DFT results

DFT-r2SCAN predicts that SrCu5Ga7 [Imm2] has a Cu 3d electron count per atom (filled states) of 9.7, a Cu 3d-band center vs. EF (occupied states) of -3.59 eV, a Ga 4s electron count per atom (filled states) of 1.2, a Ga 4s-band center vs. EF (occupied states) of -6.49 eV, a Ga 4p electron count per atom (filled states) of 2.4 and a Ga 4p-band center vs. EF (occupied states) of -3.96 eV.
r2SCAN+U+rVV10 gives CuAl2Br8 [#12] a Cu 3d electron count per atom (filled states) of 9.5, a Cu 3d-band center vs. VBM (occupied states) of -3.33 eV, an Al 3p electron count per atom (filled states) of 1.6, a Br 4p electron count per atom (filled states) of 5.4 and a Br 4p-band center vs. VBM (occupied states) of -1.64 eV.
DFT-r2SCAN predicts that Co2Ni5Cu [#71] has a Co 3d electron count per atom (filled states) of 7.7, a Co 3d-band center vs. EF (occupied states) of -2.99 eV, a Ni 3d electron count per atom (filled states) of 8.8, a Ni 3d-band center vs. EF (occupied states) of -2.26 eV, a Cu 3d electron count per atom (filled states) of 9.8 and a Cu 3d-band center vs. EF (occupied states) of -2.90 eV.
r2SCAN+U gives CaZrV2O7 [C2] a Zr 4d electron count per atom (filled states) of 1.7, a Zr 4d-band center vs. VBM (occupied states) of -5.36 eV, a V 3d electron count per atom (filled states) of 3.0, a V 3d-band center vs. VBM (occupied states) of -4.16 eV, an O 2p electron count per atom (filled states) of 5.0 and an O 2p-band center vs. VBM (occupied states) of -4.42 eV.
DFT-r2SCAN predicts that CuGe13Si17P [#6] has a Cu 3d electron count per atom (filled states) of 9.7, a Cu 3d-band center vs. EF (occupied states) of -3.51 eV, a Ge 4s electron count per atom (filled states) of 1.3, a Ge 4s-band center vs. EF (occupied states) of -9.43 eV, a Ge 4p electron count per atom (filled states) of 2.7 and a Ge 4p-band center vs. EF (occupied states) of -3.84 eV.
DFT-r2SCAN gives Ni3Ge [#59] a Ni 3d electron count per atom (filled states) of 8.9, a Ni 3d-band center vs. EF (occupied states) of -1.99 eV, a Ge 4s electron count per atom (filled states) of 1.4, a Ge 4s-band center vs. EF (occupied states) of -10.18 eV, a Ge 4p electron count per atom (filled states) of 3.2 and a Ge 4p-band center vs. EF (occupied states) of -4.90 eV.
DFT-r2SCAN gives Cu5ZnAl [#63] a Cu 3d electron count per atom (filled states) of 9.8, a Cu 3d-band center vs. EF (occupied states) of -3.29 eV, a Zn 3d electron count per atom (filled states) of 10, a Zn 3d-band center vs. EF (occupied states) of -7.60 eV, an Al 3p electron count per atom (filled states) of 3.0 and an Al 3p-band center vs. EF (occupied states) of -3.73 eV.
r2SCAN+rVV10 predicts that Y2B6O10(OH)4·H2O [#15] has an Y 4d electron count per atom (filled states) of 1.1, an Y 4d-band center vs. VBM (occupied states) of -2.57 eV, a H 1s electron count per atom (filled states) of 0.4, a H 1s-band center vs. VBM (occupied states) of -6.24 eV, a B 2p electron count per atom (filled states) of 1.1 and a B 2p-band center vs. VBM (occupied states) of -5.05 eV.
r2SCAN+U predicts that CdV2(P2O7)2 [P-1] has an O 2p electron count per atom (filled states) of 5.0 and an O 2p-band center vs. VBM (occupied states) of -4.73 eV.
r2SCAN+rVV10 predicts that Na2Tl3AgBr6 [C2/m] has a Tl 6s electron count per atom (filled states) of 1.9, a Tl 6s-band center vs. VBM (occupied states) of -4.03 eV, a Tl 6p electron count per atom (filled states) of 0.8, an Ag 4d electron count per atom (filled states) of 9.9, an Ag 4d-band center vs. VBM (occupied states) of -2.12 eV and a Br 4p electron count per atom (filled states) of 5.5.
DFT-r2SCAN predicts that Pb3ZrF10 [#63] has a F 2p electron count per atom (filled states) of 5.6 and a F 2p-band center vs. VBM (occupied states) of -2.47 eV.
r2SCAN+rVV10 gives Cs2CaCdBi2 [P-4m2] a Bi 6p electron count per atom (filled states) of 4.7 and a Bi 6p-band center vs. VBM (occupied states) of -0.98 eV.
DFT-r2SCAN predicts that Nb4FeRu5 [#12] has a Nb 4d electron count per atom (filled states) of 4.1, a Nb 4d-band center vs. EF (occupied states) of -3.14 eV, a Fe 3d electron count per atom (filled states) of 6.7, a Fe 3d-band center vs. EF (occupied states) of -2.29 eV, a Ru 4d electron count per atom (filled states) of 7.3 and a Ru 4d-band center vs. EF (occupied states) of -2.98 eV.
r2SCAN+rVV10 predicts that FePtTe4 [#10] has a Fe 3d electron count per atom (filled states) of 6.7, a Fe 3d-band center vs. EF (occupied states) of -2.55 eV, a Pt 5d electron count per atom (filled states) of 8.9, a Pt 5d-band center vs. EF (occupied states) of -4.15 eV, a Te 5s electron count per atom (filled states) of 1.9 and a Te 5s-band center vs. EF (occupied states) of -11.70 eV.
DFT-r2SCAN gives LiYCu2As2 [#164] an Y 4d electron count per atom (filled states) of 2.1, a Cu 3d electron count per atom (filled states) of 9.7, a Cu 3d-band center vs. EF (occupied states) of -3.59 eV, an As 4s electron count per atom (filled states) of 1.6, an As 4s-band center vs. EF (occupied states) of -12.04 eV and an As 4p electron count per atom (filled states) of 4.3.
r2SCAN+rVV10 gives alpha-Bi2O2(SeO3) an O 2p electron count per atom (filled states) of 4.9 and an O 2p-band center vs. VBM (occupied states) of -2.65 eV.
r2SCAN+U gives CrV(P2O7)2 [#1] an O 2p electron count per atom (filled states) of 5.0 and an O 2p-band center vs. VBM (occupied states) of -4.03 eV.
DFT-r2SCAN gives FePd2Pt5 [#139] a Fe 3d electron count per atom (filled states) of 6.3, a Fe 3d-band center vs. EF (occupied states) of -4.16 eV, a Pd 4d electron count per atom (filled states) of 9.3, a Pd 4d-band center vs. EF (occupied states) of -2.70 eV, a Pt 5d electron count per atom (filled states) of 9.0 and a Pt 5d-band center vs. EF (occupied states) of -3.50 eV.
DFT-r2SCAN predicts that Ca12Ag6Al [Im-3] has an Ag 4d electron count per atom (filled states) of 9.9, an Ag 4d-band center vs. EF (occupied states) of -5.12 eV, an Al 3p electron count per atom (filled states) of 3.7 and an Al 3p-band center vs. EF (occupied states) of -1.00 eV.
DFT-r2SCAN gives Ca2AgSn2 [C2/m] an Ag 4d electron count per atom (filled states) of 9.8, an Ag 4d-band center vs. EF (occupied states) of -5.10 eV, a Sn 5s electron count per atom (filled states) of 1.6, a Sn 5s-band center vs. EF (occupied states) of -7.30 eV, a Sn 5p electron count per atom (filled states) of 3.7 and a Sn 5p-band center vs. EF (occupied states) of -2.02 eV.
DFT-r2SCAN gives ScIrGe [P-62m] a Sc 3d electron count per atom (filled states) of 1.9, a Sc 3d-band center vs. EF (occupied states) of -2.43 eV, an Ir 5d electron count per atom (filled states) of 8.1, an Ir 5d-band center vs. EF (occupied states) of -3.12 eV, a Ge 4s electron count per atom (filled states) of 1.4 and a Ge 4s-band center vs. EF (occupied states) of -9.64 eV.
r2SCAN+U gives Zn2CrSbO6 [#11] a Zn 3d electron count per atom (filled states) of 9.9, a Zn 3d-band center vs. VBM (occupied states) of -5.17 eV, a Cr 3d electron count per atom (filled states) of 4.1, a Cr 3d-band center vs. VBM (occupied states) of -2.13 eV, a Sb 5s electron count per atom (filled states) of 0.7 and a Sb 5s-band center vs. VBM (occupied states) of -9.17 eV.
DFT-r2SCAN gives Mg2Pd5Pt4 [P-1] a Pd 4d electron count per atom (filled states) of 9.4, a Pd 4d-band center vs. EF (occupied states) of -2.60 eV, a Pt 5d electron count per atom (filled states) of 9.1 and a Pt 5d-band center vs. EF (occupied states) of -3.13 eV.
DFT-r2SCAN predicts that HfAuZn2 [#63] has a Hf 5d electron count per atom (filled states) of 3.5, a Hf 5d-band center vs. EF (occupied states) of -2.31 eV, an Au 5d electron count per atom (filled states) of 9.6, an Au 5d-band center vs. EF (occupied states) of -5.34 eV, a Zn 3d electron count per atom (filled states) of 10 and a Zn 3d-band center vs. EF (occupied states) of -7.52 eV.